[DD-PBE0 on HSE06 geometries] w-AlN, (Li_Al–Mg_Al) defect complex, charge -1, spin 1, about Cs symmetry, nucleus: N with 2 Al at 1.85 Å, 1 Mg at 2.02 Å and 1 Li at 2.15 Å, with the most spin: a_iso(¹⁴N) = 9.17 MHz, ¹⁴N dipolar HFCC A_dip (A∥ = A_iso + 2A_dip) = 17.3 MHz, ¹⁴N quadrupole coupling constant e²qQ/h = 5.94 MHz, site spin magnetisation (Voronoi-cell integration) = 0.763 electrons
[PBEsol on HSE06 geometries] wurtzite GaN, point defect W_Ga, charge +1, spin 1, about C3v symmetry, nucleus: N with 4 Ga at 1.94 to 1.95 Å, 4.99 Å from the atom with the most spin, mean of 3 alike: a_iso(¹⁴N) = 1.54 MHz, ¹⁴N dipolar HFCC A_dip (A∥ = A_iso + 2A_dip) = 0.15 MHz, ¹⁴N quadrupole coupling constant e²qQ/h = 0.14 MHz, site spin magnetisation (Voronoi-cell integration) = 0.006 electrons
[r2SCAN on HSE06 geometries] beta-Si3N4 in P6_3/m, No. 176, point defect Hg_Si, charge -1, spin 1/2, about Cs symmetry, nucleus: N with 2 Si at 1.65 to 1.66 Å and 1 Hg at 2.07 Å, 3.39 Å from the atom with the most spin, mean of 2 alike (remark: in a test radical the isotropic part was over 25% off the all-electron value): a_iso(¹⁴N) = 3.83 MHz, ¹⁴N dipolar HFCC A_dip (A∥ = A_iso + 2A_dip) = 3.74 MHz
[r2SCAN on HSE06 geometries] alpha-Al2O3, (N_O–Y_Al) defect complex, charge 0, spin 1/2, about C1 symmetry, nucleus: N with 3 Al at 1.88 to 1.99 Å and 1 Y at 2.31 Å, part of the defect and with the most spin (remark: in a test radical the isotropic part was over 25% off the all-electron value): a_iso(¹⁴N) = 45.6 MHz, ¹⁴N dipolar HFCC A_dip (A∥ = A_iso + 2A_dip) = 38.6 MHz
[r2SCAN on HSE06 geometries] h-BN in P6_3/mmc, No. 194, (Al_B–Al_B) defect complex, at the measured lattice, charge +1, spin 1/2, about C2 symmetry, nucleus: N with 2 B at 1.42 to 1.43 Å and 1 Al at 1.77 Å, 2.63 Å from the atom with the most spin, mean of 2 alike (remark: in a test radical the isotropic part was over 25% off the all-electron value): a_iso(¹⁴N) = 12.1 MHz, ¹⁴N dipolar HFCC A_dip (A∥ = A_iso + 2A_dip) = 5.68 MHz
[r2SCAN on HSE06 geometries] rutile SnO2 in P4_2/mnm, No. 136, (N_O–N_O) defect complex, charge -1, spin 1/2, about Cs symmetry, nucleus: N with 3 Sn at 2.10 to 2.11 Å, part of the defect and with the most spin (remark: in a test radical the isotropic part was over 25% off the all-electron value): a_iso(¹⁴N) = 56.4 MHz, ¹⁴N dipolar HFCC A_dip (A∥ = A_iso + 2A_dip) = 39.5 MHz